orthorhombic Ba3Bi2F (Cmcm, no. 63) by r²SCAN+rVV10 => principal component of the electric field gradient at the fluorine site -0.48 ×10²¹ V/m², quadrupole asymmetry parameter for fluorine 0.73
hexagonal CaNi2Cu3 (P6/mmm, no. 191) by r2SCAN => principal component of the electric field gradient at the calcium site 3.05 ×10²¹ V/m², quadrupole asymmetry parameter for calcium 0.00, absolute value of eQV_zz/h at the calcium nucleus 3.01 MHz, Ca NQR frequency ν_NQR (highest line) 0.645 MHz, principal component of the electric field gradient at the nickel site -0.99 ×10²¹ V/m², quadrupole asymmetry parameter for nickel 0.00